[a mean-field microkinetic model on rev-vdW-DF2 (worse than guessing on published processes)] thermal Rh ALD recipe on Rh(111) with Rh(HFAC)(CO)2 dosed first and (CH3)2NNH2 second, doses: 10 Pa for 2 s then 100 Pa for 10 s, with 5 s purges, hfac: hexafluoroacetylacetonate (remark: this model missed its lab check; the model has no sink for the precursor's carbon, so any that stays limits growth; no growth of Rh, with solid C favoured; that may be false, as this functional puts deposition too far uphill; a gap in growth may be false, as a full layer can jam in the model): net Rh growth per cycle (300 °C) = 0.00 atoms/nm²